First-principles data

hydroxylated monoclinic ZrO2(-111), with 4.5 bridging OH per nm², recoil ejection of OH from the surface, 6.595 eV center-of-mass recoil of OH along the outward normal, with its O atom 0.39 Å below the highest atom and 2 O-Zr bonds to the substrate, cell area 1.33 nm², T = 0 K, one trajectory
functional: r2SCAN molecular dynamics
remark: the fragment may still share charge with the slab where its flight was stopped
kinetic energy of the OH along the normal (at 6.37 fs): 5.72 eV
kinetic energy of the OH along the normal (at 13.41 fs): 4.35 eV
kinetic energy of the OH along the normal (at 20.04 fs): 3.39 eV
kinetic energy of the OH along the normal (at 28.89 fs): 2.57 eV
kinetic energy of the OH along the normal (at 39.39 fs): 2.02 eV
kinetic energy of the OH along the normal (at 49.89 fs): 1.70 eV

fluorinated wurtzite ZnO(10-10), with 11.9 F per nm², reaction Zn* + 2 F* + 2 N2H4(g) → Zn vacancy + ZnF2(N2H4)2(g) at a top Zn atom (originally bonded to 4 F and 1 O), 1.34 nm² cell
functional: RPBE//r2SCAN+rVV10
remark: not checked against measurements; the surface is metastable, as it has a lower form
overall reaction energy per atom removed: 0.10 eV

Hf-doped β-Ga2O3 (C2/m, 4.17% of Ga sites substituted, 1.6×10²¹ cm⁻³), periodic array of neutral dopants, site beside 6 O, at the undoped r2SCAN lattice, site symmetry m
functional: r2SCAN
remark: not checked against measurements
lattice strain along a if the cell were freed: 0.859 %
lattice strain along b if the cell were freed: 0.698 %
lattice strain normal to a and b if the cell were freed: 0.614 %
linear lattice strain per dopant density: 4.56 Å³
calculated change in the band gap from the dopants' lattice strain alone: -0.173 eV

diamond cubic Si (Fd-3m), Se on Si's site next to interstitial O, charge +1, Cs symmetry, local vibrational mode: the 2nd highest of 2, mostly of atoms other than the defect's O
functional: RPBE at r2SCAN's lattice
harmonic wavenumber (64-site cell, one k-point): 621 cm-1

YCl3···Si2H6 precursor complex on the gas-phase silylation pathway to Y(SiH3)Cl2 + SiH3Cl, spin multiplicity 1
functional: ωB97X-D3(BJ)
Si-Cl distance (bond that the reaction forms): 3.35 Å
Si-Cl Mayer bond order (bond that the reaction forms): 0.04

gas-phase dissociative ionization e⁻ + SiCl2(OSiMe3) → SiCl2⁺ + OSiMe3 + 2 e⁻
functional: PBE0-D3(BJ)//ωB97X-D3(BJ)
remark: not checked against measurements
thermochemical threshold energy at 0 K: 13.36 eV

rhombohedral aluminum fluoride, aluminum-site tungsten (W(Al)), atoms exchanged with reservoirs of the pure elements
functional: HSE06
remark: a hybrid suits this metal reservoir poorly; not checked against measurements
formation energy with Fermi level at valence band top (charge -2): 26.92 eV

cubic scandium oxide, scandium-site aluminum (Al(Sc)), at the 8a Wyckoff position, CN = 6 (O), d_avg = 2.12 Å, Δμi = 0 for all exchanged species, referenced to the pure elements
functional: rev-vdW-DF2 with HSE06 band edges
remark: not checked against measurements
formation energy with Fermi level in mid gap: 1.93 eV
most stable charge with Fermi level in mid gap: 0.00 e

gas-phase dissociation Ga(MeCp)Me2⁺ → GaMe2⁺ + MeCp
functional: ωB97M-V//ωB97X-D3(BJ)
remark: not checked against measurements
dissociation energy at 0 K: 1.35 eV

Si-doped polar orthorhombic ZrO2 (Pca2₁) with Si on 6.25% of cation sites, coherent with the (001) plane of the polar phase at 0% biaxial strain, in its own most stable orientation, one SQS supercell (Zr30Si2O64)
functional: r2SCAN+rVV10
remark: not checked against measurements
energy relative to the monoclinic film: 9.4 meV per formula unit

Sn-doped polar orthorhombic Hf0.5Zr0.5O2 (Pca2₁) with Sn on 6.25% of cation sites, zero external stress, random alloy modelled by one Hf15Zr15Sn2O64 SQS
functional: r2SCAN+rVV10
remark: not checked against measurements
Hill bulk modulus: 205 GPa
Hill shear modulus: 112 GPa

sublimation 1/4 Zn4(C2H7N2)4(Et)4(s) → ZnC4H12N2(g) (C2H7N2 has SMILES CN(C)[NH-]), molecular crystal in the P21/c structure, primitive cell of 4 formula units
functional: PBE0-D4//rev-vdW-DF2
remark: the same calculation in rev-vdW-DF2 missed its lab check on differences between like compounds
static sublimation energy (no vibrations): 164.1 kJ/mol
sublimation enthalpy at 298 K (estimated as the static energy minus 2RT): 159.2 kJ/mol

amorphous Hf2Si2O5N2, reaction Hf-O + HF → Hf-F + H-O of one molecule with one Hf-O bond, at one 2.04 Å bond picked for a low transition state, with the attacked Hf bonded to 2 N and 3 O, and the leaving O to 3 Hf at angles of 100° and 143° to the bond, with the molecule beside it, before it reacts
functional: r2SCAN+rVV10
remark: a learned potential made the glass
distance from the attacked Hf to the leaving O: 2.03 Å
distance from the attacked Hf to the molecule's F: 2.54 Å
distance from the molecule's F to the transferred H: 0.96 Å
distance from the leaving O to the transferred H: 2.98 Å

FSG dielectric (SiOF) with [F] = 7 at.% (Si36F8O68), one H2O molecule
functional: PBE0-D3(BJ) on r2SCAN+rVV10 geometries
remark: not checked against measurements; the glass is a bond-switching model; in some cells one of the path's saddles is unconfirmed, so the barrier may be too low
barrier to permeation (highest point of the easiest path through the glass, relative to the free gas, median over 5 cells): 0.06 eV
barrier to diffusion (highest point of the easiest path through the glass, relative to the lowest site, median over 5 cells): 0.48 eV

fluorinated (-111) surface of monoclinic ZrO2 with 18.0 F atoms per nm², reaction Zr* + 4 F* + 3 CH3OH(g) → Zr vacancy + ZrF(OCH3)3(g) + 3 HF(g) at a top Zr atom (originally bonded to already come out onto the surface, 6.4 Å from its site, and has 6 F), for a reconstructed variant of the surface, lateral cell area 1.33 nm²
functional: r2SCAN+rVV10
remark: this method missed its lab check on which materials etch; the surface has many rebuilt forms, and lower ones may exist; the surface is metastable, as it has a lower form
overall reaction energy per atom removed: 3.89 eV

gas-phase dissociative ionization e⁻ + HfCp(NMe2) → HfCp⁺ + NMe2 + 2 e⁻
functional: ωB97M-V//ωB97X-D3(BJ)
remark: not checked against measurements; spin-contaminated; a ground state's spin is unsure
thermochemical threshold energy at 0 K: 9.82 eV

hcp Ru(0001) / Si-terminated fluorite NiSi2(111) junction, listed bottom to top, common cell with 13:7 surface unit cells, peak strain 1.7%, successive crystals' close-packed directions rotated 5°
functional: r2SCAN
remark: an idealized interface
interlayer spacing (between the lower Ru and the upper NiSi2): 1.89 Å
shortest Ru-Si distance (between the lower Ru and the upper NiSi2): 2.26 Å
shortest Ru-Ni distance (between the lower Ru and the upper NiSi2): 2.77 Å

4H-silicon carbide (P6_3mc, No. 186), oxygen–vacancy defect pair (O(C)–V(Si)), 4H polytype, charge +1, spin 3/2, on the hexagonal site of C and the quasi-cubic site of Si, about Cs symmetry, nucleus: Si with 4 C at 1.83 to 1.89 Å, 1.83 Å from the atom with the most spin, mean of 2 alike
functional: DD-PBE0 on HSE06 geometries
remark: a state with opposed spins is lower; not HSE06's ground state; the isotropic part lacks core polarization
isotropic ²⁹Si hyperfine coupling a: 10.3 MHz
axial ²⁹Si hyperfine coupling b (A∥ = a + 2b): 0.17 MHz

In-Ga-O in the amorphous phase (In:Ga at. ratio 1:5), O atom (bonded to 1 In and 2 Ga; 2.71 Å from the defect) at interstitial H (charge +1; as a hydroxyl; nearest metals Ga at 2.3 Å, Ga at 2.4 Å, Ga at 2.5 Å, Ga at 2.8 Å and Ga at 3.4 Å)
functional: LAK on r2SCAN geometries
remark: such values missed their lab check; a learned potential made the glass; includes a lasting rearrangement of the glass
quadrupole coupling C_Q of ¹⁷O: 4.37 MHz

amorphous InGaZnO4 (a-InGaZnO4), Ga atom (neighbours O at 1.84, 1.85, 1.88 and 1.89 Å; nearest metal Ga at 3.06 Å; 2.32 Å from the defect) at interstitial H (charge 0; as H on metal; nearest metals Zn at 2.0 Å, Ga at 2.3 Å, Ga at 2.5 Å, Zn at 2.6 Å and Zn at 2.7 Å)
functional: LAK on r2SCAN geometries
remark: a learned potential made the glass; the structure isn't a minimum in HSE06; this form is never the stable one in HSE06
net s spin on the atom (in its PAW sphere): -0.004 electrons
net p spin on the atom (in its PAW sphere): -0.006 electrons
net d spin on the atom (in its PAW sphere): 0.000 electrons

Ru(0001) with one hcp-bound O atom per four top-layer Ru atoms (2×2 periodicity), surface Ru atom (bonded to 9 Ru, and to C of the adsorbate; 1.2 Å below the adsorbate-free surface's top heavy atom; one of 2 alike) beside reacted GaMe3 (split into CH3Ga (on Ru) and 2 × CH3 (on Ru)), at a coverage of 0.99/nm²
functional: RPBE ΔSCF on r2SCAN+rVV10 geometries
remark: its lab check passed, but had no case like this; other products may be lower
core-level Ru 3d5/2 binding energy (from the Fermi level, calibrated to one measured line): 279.65 eV
core-level Ru 3d5/2 binding-energy shift (relative to the substrate's own line): -0.34 eV

second transition state in the aqueous cleavage of the Si-C bond of Si(OH)3-CH2SiH3 (a cluster model of SiC or SiCO) by OH⁻, 1 further explicit water, etchant at 1 mol/L, associative path; at this point: Si-C breaks and H transfer
functional: ωB97M-V/SMD//B3LYP-D4
Si-C Wiberg bond order (bond to the leaving group): 0.16
intrinsic atomic orbital charge on the central Si: 1.90 e
intrinsic atomic orbital charge on the leaving C: -1.24 e

adsorbed CF2 on θ-phase TaN(0001) with every next-layer N site taken by NH, intact molecule, surface coverage 1.12 nm^-2
functional: r2SCAN+rVV10
remark: an idealized termination; at best metastable, as a reacted form is lower in r2SCAN+rVV10; a bond of the surface opens
shortest bond from adsorbate C to surface N: 1.25 Å
largest change in C-F bond length on adsorption: 0.028 Å

W(110) (clean surface), reaction [C6H17NSi2]H* + Hf(NMe2)4 → [C6H17NSi2]Hf(NMe2)3* + HNMe2 (Hf(NMe2)4 = tetrakis(dimethylamido)hafnium) at a full inhibitor layer of hexamethyldisilazane (bound by SiMe3(NHSiMe3) → Si2C6H18N* + ½ H2; 2.0 per nm²), 1.48 nm² surface unit cell, gas-phase pressure of 10 Pa
functional: transition-state theory on rev-vdW-DF2//r2SCAN+rVV10
remark: not checked against measurements; with estimated vibrations
log10 of the net rate per site in s⁻¹, ignoring competing reactions (150 °C): -9.1
log10 of the net rate per site in s⁻¹, ignoring competing reactions (250 °C): -8.7
log10 of the net rate per site in s⁻¹, ignoring competing reactions (350 °C): -8.3

CuCl2(001) facet, reaction Cu* + Cl* + Hhfac(g) → Cu(hfac)* + HCl(g) at a top Cu atom (originally bonded to 4 Cl), in-plane supercell area: 1.67 nm2
functional: rev-vdW-DF2//r2SCAN+rVV10
remark: not checked against measurements; a lower magnetic state may exist; its electronic state is in doubt
reaction energy of the ligand's uptake: 1.35 eV

pre-reactive complex of VOCl3 and BH3 in their gas-phase addition to form VH(BH2O)Cl3, spin multiplicity 1
functional: ωB97M-V//ωB97X-D3(BJ)
remark: not checked against measurements
enthalpy at 298 K relative to the separated reactants: -56.9 kJ/mol

[Fe(C3H2O4)(OH)(H2O)3] dissolved in water, octahedral, sextet, ligand bound by 2 carboxyl O; ligand, in any protonation state: malonate
functional: ωB97M-V/SMD//B3LYP-D4 with no outer waters
lowest Wiberg bond order from Fe to the ligand's carboxyl O: 0.32
highest Wiberg bond order from Fe to the ligand's carboxyl O: 0.34
Wiberg bond order from Fe to hydroxide: 0.60
lowest Wiberg bond order from Fe to water: 0.14
highest Wiberg bond order from Fe to water: 0.18

a-HfO2 surface, no adsorbates, etch step *HfF3 + HF(g) → *HfF3-F + H (on 1 O) (HF splitting its H-F bond; once the site has reacted with 3 HF), in-plane supercell area: 1.19 nm2
functional: r2SCAN+rVV10
remark: not checked against measurements; one patch of a glass that a learned potential made
adsorption energy before reaction (negative if bound): -1.30 eV

polar o-HfO2 co-doped with cation-site La (12.5%) and anion-site F (6.25%), all stresses relaxed to zero, one SQS model Hf28La4O60F4, homogeneous (not domain-wall) switching with polar and spacer layers swapped
functional: r2SCAN+rVV10
remark: this method missed its lab check; another path to the same state is lower; real films switch at far lower fields
intrinsic coercive field from the path's steepest slope (forward): 15.7 MV/cm
intrinsic coercive field from the path's steepest slope (backward): 5.7 MV/cm

Si-substituted HfO2 (monoclinic, P21/c) with a Si cation fraction of 6.25%, coherent with the (111) plane of the polar phase at +1% biaxial strain, in its own most stable orientation, one SQS supercell (Hf30Si2O64)
functional: r2SCAN+rVV10
remark: the monoclinic phase is strongly distorted
volume per cation site: 34.71 Å³
mean in-plane stress (positive if tensile): 4.7 GPa

gas-phase dissociation Si(NMe2)2(OiPr)⁺ → Si(NMe2)(OiPr)⁺ + NMe2
functional: ωB97M-V//ωB97X-D3(BJ)
remark: not checked against measurements
dissociation energy at 0 K: 4.62 eV

C (Fd-3m), in shear on (111) along [11-2], other stresses relaxed
functional: HSE06 on r2SCAN geometries
remark: the same calculation in r2SCAN missed its lab check
ideal shear strength (estimated at r2SCAN's peak strain): 104.2 GPa